DFT results

r2SCAN meta-GGA gives interstitial N in Fe5Ga (Cmmm) a binding energy (BE) of one additional N atom of -0.10 eV, a change in cell volume induced by one extra nitrogen atom of 6.5 Å3 and a total magnetic moment of the cell with one extra N atom relative to the pristine cell of -1.22 μ_B.

r2SCAN meta-GGA gives interstitial N in Zr3Al3C (Fd-3m) a binding energy (BE) of one additional N atom of 3.32 eV, a change in cell volume induced by one extra nitrogen atom of 0.7 Å3 and a total magnetic moment of the cell with one extra N atom relative to the pristine cell of 0.00 μ_B.